Simulation summary

We ran PET-OMAD-S (machine-learned potential) on Zr$_{2}$IrRu$_{3}$ (No. 166) ((0001) plane strained biaxially by +1.5%) and found that its energy relative to the unstrained cell is 7.935 meV/atom and its mean in-plane stress, positive in tension is 5.000 GPa.

We ran SevenNet-0 (machine-learned potential) on Co$_{2}$Pt$_{3}$Ni$_{2}$ (No. 107) (uniaxial strain ∥ [110]: +2.4%) and found that its energy relative to the unstrained cell is 2.513 meV/atom and its uniaxial stress, positive in tension is 2.664 GPa.

When Ta7Pt6 (R-3m) (-1.5% uniaxial strain along [11-20], other dimensions held) is calculated with MACE-MPA-0 (machine-learned potential), the energy relative to the unstrained cell is 4.783 meV/atom and the uniaxial stress, positive in tension is -6.298 GPa.

When CSi$_{5}$ (No. 21) ((010) plane strained biaxially by +4.5%) is calculated with PET-OMat-S (machine-learned potential), the energy relative to the unstrained cell is 33.07 meV/atom and the mean in-plane stress, positive in tension is 7.041 GPa.

When AlCo3 (Pm-3m) (+1.5% biaxial strain in the (001) plane) is calculated with EAM (force field), the energy relative to the unstrained cell is 3.800 meV/atom and the mean in-plane stress, positive in tension is 3.768 GPa.

When CdI2-type silicon disulfide ([0001]–[11$\bar{2}$0] shear strain: +2.25%) is calculated with r2SCAN+D3(BJ), the energy relative to the unstrained cell is 0.298 meV/atom and the shear stress is 0.234 GPa.

When Sc$_{4}$Au$_{3}$Cu (No. 123) ((001) plane strained biaxially by +0.75%) is calculated with r²SCAN (remark: doubtful), the energy relative to the unstrained cell is 0.956 meV/atom.

We ran r²SCAN on BaMg$_{2}$AgSi (No. 107) ((001) plane strained biaxially by +2%) and found that its energy relative to the unstrained cell is 4.420 meV/atom and its mean in-plane stress, positive in tension is 1.450 GPa.

When CoNi$_{3}$GeSi$_{3}$ (No. 146) ((0001) plane strained biaxially by -1.5%) is calculated with SevenNet-l3i5 (machine-learned potential), the energy relative to the unstrained cell is 3.273 meV/atom and the mean in-plane stress, positive in tension is -2.954 GPa.

We ran vdW-DF2 on vacancy-ordered double perovskite Rb2PtCl6 (Fm-3m) (+1% biaxial strain in the (001) plane, other dimensions held) and found that its energy relative to the unstrained cell is 0.647 meV/atom and its mean in-plane stress, positive in tension is 0.336 GPa.

When Cd$_{2}$HfTiO$_{6}$ (No. 146) (uniaxial strain ∥ [0001]: +3%) is calculated with N12, the energy relative to the unstrained cell is 4.873 meV/atom and the uniaxial stress, positive in tension is 4.561 GPa.

When Hf$_{2}$MnCo$_{3}$ (No. 166) ((0001) plane strained biaxially by -0.5%) is calculated with DFT-LDA, the energy relative to the unstrained cell is 0.746 meV/atom and the mean in-plane stress, positive in tension is -1.793 GPa.

We ran GFN1-xTB (tight binding) on epsilon-dititanium nitride ((110) plane strained biaxially by +1.2%) and found that its energy relative to the unstrained cell is 2.221 meV/atom and its mean in-plane stress, positive in tension is 2.221 GPa.

When Ti7W5 (Cmmm) (+3% biaxial strain in the (001) plane, other dimensions held) is calculated with PET-MAD-S 1.6 (machine-learned potential), the energy relative to the unstrained cell is 28.73 meV/atom and the mean in-plane stress, positive in tension is 9.071 GPa.

When Y$_{3}$NiLiCuAl$_{3}$ (No. 190) (+2.4% (0001) biaxial strain, out-of-plane dimension fixed) is calculated with CHGNet 0.3.0 (machine-learned potential), the energy relative to the unstrained cell is 10.33 meV/atom and the mean in-plane stress, positive in tension is 3.364 GPa.

We ran PET-OMat-S (machine-learned potential) on iridium monosilicide (No. 14) ((001) plane strained biaxially by -2.4%) and found that its energy relative to the unstrained cell is 15.94 meV/atom and its mean in-plane stress, positive in tension is -7.728 GPa.